| crystal | space group | case | functional | result |
|---|---|---|---|---|
| GeSr4Te5 | I4/mmm | - | evGW0@r²SCAN | calculated minimum vertical band gap 1.598 eV |
| F6KNaSn | P312 | - | HSE06 | calculated minimum vertical band gap 8.006 eV; G_VRH 10.81 GPa; Hill-averaged Young's modulus 27.82 GPa; elastic modulus C11 45.02 GPa; elastic modulus C12 21.63 GPa; elastic modulus C13 13.56 GPa |
| Al4N3P | P-43m | +0.75% (001) biaxial strain | HSE06 | calculated minimum vertical band gap 0.688 eV |
| Cs2I4InNa | P2/m | +1% (001) biaxial strain | r2SCAN | calculated minimum vertical band gap 3.206 eV |
| Ba3Cu2Mg2P4 | P-3m1 | - | Hartree-Fock | calculated minimum vertical band gap 6.618 eV |
| HfZr2TiO8 | I-42m | -1% biaxial strain in the (001) plane | GW (G₀W₀@r²SCAN) | calculated minimum vertical band gap 5.756 eV |
| ScInN2 | P3m1 | at 8 GPa | PBEsol | calculated minimum vertical band gap 1.629 eV |
| Cd4PbSTe4 | R3m | in the unit cell of Cd4HgSTe4 | HSE06 | calculated minimum vertical band gap 1.569 eV |